Q: What does r²SCAN+rVV10 give for ZnBaF$_{4}$ (No. 36)?
A: The net moment is 0.00 μB per atom.

Task: estimate the HSE06+D3 result for Sn$_{2}$OS (No. 129).
Answer: net moment 0.00 μB per atom

Task: estimate the r²SCAN+rVV10 result for Ca2MgH2O2 (I4/mmm).
Answer: net moment 0.00 μB per atom

Task: estimate the r2SCAN meta-GGA result for Ga$_{8}$IrHf$_{2}$ (No. 123).
Answer: net moment 0.00 μB per atom